Computed values

rhombohedral lead niobate (R3, rhombohedral), biaxial ε_∥ = +1%, (0001) plane by r2SCAN meta-GGA (remark: doubtful) -> CBM effective mass 5.70 m_0
tetragonal yttrium oxytelluride (I4/mmm, tetragonal) by r2SCAN meta-GGA -> CBM effective mass 1.71 m_0
rhombohedral yttrium indate (R3c, rhombohedral) by DFT (PBEsol) -> CBM effective mass 0.38 m_0
tetragonal hafnium titanate (P-4m2, tetragonal), pressurized to 6 GPa by GLLB-SC (remark: doubtful) -> CBM effective mass 1.52 m_0
monoclinic TaSbO5 (Pm, monoclinic) by DFT-LDA -> CBM effective mass 0.49 m_0
rhombohedral AlGaO3 (R3c, rhombohedral), biaxial ε_∥ = -1.6%, (0001) plane by DFT (PBE) -> CBM effective mass 0.33 m_0
tetragonal ZnSn3O4 (P4mm, tetragonal) by DFT-LDA -> CBM effective mass 0.56 m_0
Pb2YTaS6 (C2/m) by DFT (PBE) -> CBM effective mass 0.46 m_0